Calculated properties

clean monoclinic WO3(001), ordered monolayer of the thiol C18H38S (R-SH → RS* + H*, R = octadecyl, H* on a surface anion), molecules packed at 3.69 per nm², 2 to a cell | BEEF-vdW on rev-vdW-DF2 geometries (remark: not checked against measurements; protons moved, so the layer isn't quite the equation's product) | ΔE_rxn per molecule (vs uncoated surface + gas, negative if favourable) -1.72 eV
clean Mo(110), ordered monolayer of the alkyne C20H38 (R-C≡CH → RCC* + ½ H2, R = octadecyl), molecules packed at 4.77 per nm², 1 to a cell | optB88-vdW on rev-vdW-DF2 geometries (remark: not checked against measurements) | ΔE_rxn per molecule (vs uncoated surface + gas, negative if favourable) -5.28 eV
clean TiN(100), ordered monolayer of the amine C6H7N (R-NH2 → RNH2*, R = phenyl), molecules packed at 3.74 per nm², 1 to a cell | optB88-vdW on rev-vdW-DF2 geometries (remark: not checked against measurements) | ΔE_rxn per molecule (vs uncoated surface + gas, negative if favourable) -1.29 eV
bare monoclinic HfO2(-111), ordered monolayer of the phosphonic acid C8H19O3P (R-PO(OH)2 → RPO3H* + H*, R = octyl, H* on a surface anion), 4.58 molecules per nm², 2 per cell | rev-vdW-DF2 (remark: not checked against measurements; a proton has passed between the heads, so the equation gives their average form) | ΔE_rxn per molecule (vs uncoated surface + gas, negative if favourable) -3.21 eV | area-normalised energy of reaction between the uncoated substrate and the vapour (negative when exothermic) -14.7 eV/nm²
clean Ru(0001), ordered monolayer of the phosphonic acid C11H26NO3P (R-PO(OH)2 → RPO3H* + ½ H2, R = 11-aminoundecyl), molecules packed at 3.17 per nm², 1 to a cell | BEEF-vdW on rev-vdW-DF2 geometries (remark: not checked against measurements) | ΔE_rxn per molecule (vs uncoated surface + gas, negative if favourable) -2.30 eV | bare-surface work function Φ0 5.23 eV
clean Ag(111), ordered monolayer of the carboxylic acid C5H10O2 (R-COOH → RCOO* + ½ H2, R = butyl), molecules packed at 5.56 per nm², 2 to a cell | BEEF-vdW on rev-vdW-DF2 geometries (remark: not checked against measurements) | ΔE_rxn per molecule (vs uncoated surface + gas, negative if favourable) -0.20 eV | bare-surface work function Φ0 4.65 eV
clean Cu(111), ordered monolayer of the thiol C11H25NS (R-SH → RS* + ½ H2, R = 11-aminoundecyl), molecules packed at 3.64 per nm², 1 to a cell | BEEF-vdW on rev-vdW-DF2 geometries (remark: not checked against measurements; without the metal adatoms that real thiolates bind) | ΔE_rxn per molecule (vs uncoated surface + gas, negative if favourable) -1.35 eV
clean Co(0001), ordered monolayer of the phosphonic acid C2H7O3P (R-PO(OH)2 → RPO3H* + ½ H2, R = ethyl), molecules packed at 3.81 per nm², 1 to a cell | r²SCAN+rVV10 on rev-vdW-DF2 geometries (remark: not checked against measurements) | ΔE_rxn per molecule (vs uncoated surface + gas, negative if favourable) -1.97 eV | bare-surface work function Φ0 5.12 eV
clean Ta(110), ordered monolayer of the thiol C6H6S (R-SH → RS* + ½ H2, R = phenyl), molecules packed at 3.72 per nm², 2 to a cell | r²SCAN+rVV10 on rev-vdW-DF2 geometries (remark: not checked against measurements; a packing with broken molecules is lower, so the layer may not last) | ΔE_rxn per molecule (vs uncoated surface + gas, negative if favourable) -3.53 eV
bare anatase TiO2(101), ordered monolayer of the sulfonic acid C6H6O3S (R-SO3H → RSO3* + H*, R = phenyl, H* on a surface anion), 2.58 molecules per nm², 1 per cell | optB88-vdW on rev-vdW-DF2 geometries (remark: not checked against measurements) | ΔE_rxn per molecule (vs uncoated surface + gas, negative if favourable) -2.23 eV
α-cristobalite SiO2(101) with 4.9 single silanols per nm², ordered monolayer of the silanetriol C4H12O3Si (O-H* + R-Si(OH)3 → O-Si(OH)2R* + H2O, R = butyl), 4.9 molecules per nm², 2 per cell | optB88-vdW on rev-vdW-DF2 geometries (remark: not checked against measurements; the silanes aren't cross-linked) | ΔE_rxn per molecule (vs uncoated surface + gas, negative if favourable) -1.21 eV
clean W(110), ordered monolayer of the amine C6H7N (R-NH2 → RNH2*, R = phenyl), molecules packed at 4.72 per nm², 2 to a cell | BEEF-vdW on rev-vdW-DF2 geometries (remark: not checked against measurements) | ΔE_rxn per molecule (vs uncoated surface + gas, negative if favourable) -0.62 eV | bare-surface work function Φ0 5.06 eV
bare Cu2O(111), ordered monolayer of the thiol C11H22S (R-SH → RS* + H*, R = undec-10-enyl, H* on a surface anion), 4.84 molecules per nm², 3 per cell | r²SCAN+rVV10 on rev-vdW-DF2 geometries (remark: not checked against measurements; a non-stoichiometric surface may be more stable; the molecules pull a cation off the surface, and may etch it) | ΔE_rxn per molecule (vs uncoated surface + gas, negative if favourable) -2.57 eV
hydroxylated α-Al2O3(0001), with 15.3 bridging OH per nm², ordered monolayer of the silanetriol C11H26O3Si (O-H* + R-Si(OH)3 → O-Si(OH)2R* + H2O, R = undecyl), 5.11 molecules per nm², 1 per cell | rev-vdW-DF2 (remark: not checked against measurements; the silanes aren't cross-linked) | ΔE_rxn per molecule (vs uncoated surface + gas, negative if favourable) -0.80 eV | area-normalised energy of reaction between the uncoated substrate and the vapour (negative when exothermic) -4.1 eV/nm²
(2×1)-reconstructed Ge(100) surface with each dimer atom capped by a single H, ordered monolayer of the alkene C14H28 (Ge-H* + R-CH=CH2 → Ge-CH2CH2R*, R = dodecyl), molecules packed at 3.13 per nm², 1 to a cell | r²SCAN+rVV10 on rev-vdW-DF2 geometries (remark: not checked against measurements) | ΔE_rxn per molecule (vs uncoated surface + gas, negative if favourable) -2.45 eV
(111) face of Si with one Si–H bond per top-layer atom, ordered monolayer of the alkene C12H7F17 (Si-H* + R-CH=CH2 → Si-CH2CH2R*, R = 1H,1H,2H,2H-perfluorodecyl), molecules packed at 2.23 per nm², 2 to a cell | rev-vdW-DF2 (remark: not checked against measurements) | ΔE_rxn per molecule (vs uncoated surface + gas, negative if favourable) -2.07 eV | area-normalised energy of reaction between the uncoated substrate and the vapour (negative when exothermic) -4.6 eV/nm²
clean Ir(111), ordered monolayer of the thiol C12H26S (R-SH → RS* + ½ H2, R = dodecyl), molecules packed at 4.49 per nm², 2 to a cell | rev-vdW-DF2 (remark: not checked against measurements; a thicker slab probably binds a little more strongly) | ΔE_rxn per molecule (vs uncoated surface + gas, negative if favourable) -2.70 eV | area-normalised energy of reaction between the uncoated substrate and the vapour (negative when exothermic) -12.1 eV/nm²
clean Au(111), ordered monolayer of the thiol C7H8S (R-SH → RS* + ½ H2, R = benzyl), molecules packed at 4.58 per nm², 2 to a cell | rev-vdW-DF2 (remark: not checked against measurements; without the metal adatoms that real thiolates bind; without the herringbone reconstruction) | ΔE_rxn per molecule (vs uncoated surface + gas, negative if favourable) -1.01 eV | area-normalised energy of reaction between the uncoated substrate and the vapour (negative when exothermic) -4.6 eV/nm²